At the PBE+D3(BJ) level, an ultrathin sheet of Sc2Te3 (R-3m) (3-layer stack) shows a computed minimum direct energy gap of 0.957 eV.
At the revPBE+D3(BJ) level, the (11-20) surface of In3P2As (P3m1) (8.3 Å film) shows an E_vac − E_VBM of 5.0 eV.
According to r2SCAN meta-GGA, N_O (5-fold site) in RbNaH2O2 (Pm) (ε_biaxial = +1%, strain plane (001) in the ordered-cell basis, doping level 1/12) has a M_tot per cell of 1 Bohr magnetons and a largest local magnetic moment (spin contribution) of 0.239 Bohr magnetons.
According to PBE+D3, the (010) surface of MgCd2Te3 (Imm2) (20.6 Å slab) (remark: doubtful: it includes the strain energy of another functional's geometry) has a surface energy of 0.4 J m-2.
At the GGA-PBE level, N_C in Si5C (P3m1) (sublattice concentration 1/4) shows a DOS within ~0.4 eV of EF of 0.151 states/eV per atom.
At the GGA-PBEsol level, neutral As_Cu in SrCu2As2 (I4/mmm) (supercell of 25 atoms) shows an average displacement of first-nearest-neighbor atoms away from the defect site of 0.170 Å and a displacement d_max of the most displaced host atom of 0.228 Å.
At the r2SCAN meta-GGA level, the (001) surface of CuS2 (Pa-3) (11.4 Å slab) shows a mean nearest-neighbour distance of 2.149 Å, an extent of the slab's atomic coordinates along the surface normal of 9.888 Å and a closest atom–atom distance of 2.016 Å.
At the DFT-LDA level, an ultrathin sheet of Zr2N2ClBr (R3m) (2-layer stack) shows a cleavage energy of 0.2 J m-2.
At the GGA-PBE level, the (001) surface of wolframite-type ScTaO4 (P2/c) (10.3 Å film) shows a surface energy of 1.3 J m-2.
At the GGA-PBE level, the (100) surface of E-phase TiNiSi (12.3 Å slab) shows a surface energy of 2.7 J m-2.
At the GGA-PBEsol level, the (10-10) surface of wurtzite BP (P6_3mc) (8.3 Å slab) shows a mean nearest-neighbour distance of 1.898 Å, an extent of the slab's atomic coordinates along the surface normal of 6.444 Å and a closest atom–atom distance of 1.827 Å.
According to GGA-PBEsol, a neutral H interstitial in TaNbC2 (R-3m) (28-atom cell) has a DOS within ~0.4 eV of EF of 0.313 states/eV per atom.
According to optB86b-vdW, ScAlO3 (Imma) has a me* of 1.61 mₑ.
At the GGA-PBEsol level, the (11-20) surface of MnHgTe2 (R3m) (6.8 Å slab) (remark: not the ground state) shows a mean nearest-neighbour distance of 2.679 Å, an extent of the slab's atomic coordinates along the surface normal of 5.043 Å and a closest atom–atom distance of 2.635 Å.
At the GGA-PBE level, O_N in spinel Sn3N4 (Fd-3m) (doped with 12.5% oxygen) shows a computed occupied-unoccupied gap of 0.000 eV.
According to MACE-MPA-0 (machine-learned potential), Rb4IrCuC4 (P-3m1) has an isotropic shear modulus μ (Hill approximation) of 16.47 GPa, an aggregate Young's modulus Y (VRH) of 42.93 GPa, an elastic stiffness constant C11 of 40.67 GPa, an elastic stiffness constant C12 of 15.90 GPa, an elastic stiffness constant C13 of 6.99 GPa and an elastic stiffness constant C33 of 272.4 GPa.